Q: What does DFT (r2SCAN) give for Zr3O (P6322) (at p = 15 GPa)?
A: The calculated bandgap is 0.00 eV.

Task: estimate the r2SCAN+D4 result for SbCl5 (P21/c).
Answer: calculated bandgap 2.08 eV